First-principles data

MgMoN2 in P-6m2, hexagonal (temperature: 300) was studied in r2SCAN, where its phonon thermal conductivity κph in the direction where it is highest, from the Boltzmann equation with r2SCAN at room temperature equals 65.82 W/m·K, its directionally averaged lattice thermal conductivity κl at room temperature for a monoisotopic composition (Peierls–Boltzmann equation, r2SCAN) equals 62.99 W/m·K, its four-phonon scattering fraction for heat-carrying modes at room temperature from the Boltzmann transport equation with r2SCAN equals 1.7 %, its phonon mean free path at 50% cumulative lattice thermal conductivity at room temperature (BTE, r2SCAN) equals 83.6 nm, its lattice thermal conductivity κa at room temperature from r2SCAN BTE calculations equals 65.82 W/m·K and its lattice contribution to the thermal conductivity along b at room temperature (Boltzmann transport, r2SCAN meta-GGA) equals 65.82 W/m·K.
Within r2SCAN, TlSc8Se3S9 in P-3m1 (temperature: 300) (remark: without scattering by electrons; metallic, and in good metals electrons carry most of the heat; the lattice part leaves out scattering by electrons, so may be too high) is found to have a phonon thermal conductivity κph in the direction where it is highest, from the Boltzmann equation with r2SCAN at room temperature of 2.44 W/m·K, a directionally averaged lattice thermal conductivity κl at room temperature for a monoisotopic composition (Peierls–Boltzmann equation, r2SCAN) of 1.75 W/m·K, a lattice thermal conductivity κa at room temperature from r2SCAN BTE calculations of 2.44 W/m·K, a lattice contribution to the thermal conductivity along b at room temperature (Boltzmann transport, r2SCAN meta-GGA) of 2.44 W/m·K and a κL along c at room temperature (r2SCAN-BTE) of 0.32 W/m·K.